Computed values

bilayer of BiTeBr (Te-Bi-Br from the bottom) on BiTeBr (Br-Bi-Te from the bottom) sliding from AcB CaB to AcB AbC stacking, stacking listed bottom to top, anions in uppercase
functional: DFT-LDA
remark: not checked against measurements
lattice constant set equal to that of the freestanding monolayer: 4.211 Å
change in the potential step ΔV = V(vacuum above) − V(vacuum below): 112.3 mV
2D switchable OOP polarization (half the absolute change in dipole moment per area): 0.497 pC/m
barrier to relative in-plane translation of the layers: 31.73 meV per unit cell
activation energy per unit area for layer sliding: 2.067 meV/Å²
ideal interlayer shear strength: 442 MPa

4-layer stack of MoSi2N4 in AbBcBbA CaAbAaC AbBcBbA BcCaCcB stacking, stacking listed bottom to top, anions in uppercase
functional: optB86b-vdW
remark: not checked against measurements
lattice constant set equal to that of the freestanding monolayer: 2.903 Å
electrostatic potential step Δφ across the slab (vacuum above minus below): 138.3 mV
P_2D (out of plane, positive upward): 1.225 pC/m